DFT results

## Na$_{2}$Sc$_{2}$Sb$_{2}$O (I4/mmm, No. 139)
r2SCAN meta-GGA results
density: 4.16 g/cm³
energy above competing phases: 20 meV/atom
cohesive energy: 4.14 eV/atom

## Ti$_{5}$TaN$_{6}$ (P6$_{3}$/mmc, No. 194)
r2SCAN meta-GGA results
density: 7.22 g/cm³
energy above competing phases: 12 meV/atom
cohesive energy: 6.84 eV/atom
states at Fermi level: 0.45 per eV per atom

## ullmannite-type PdSbS
r2SCAN meta-GGA results
density: 7.10 g/cm³
energy above competing phases: -45 meV/atom
cohesive energy: 3.65 eV/atom
states at Fermi level: 0.35 per eV per atom

## Cs2Ca3I8 (P-1), no spin
r2SCAN+rVV10 results
density: 3.64 g/cm³
cohesive energy: 3.32 eV/atom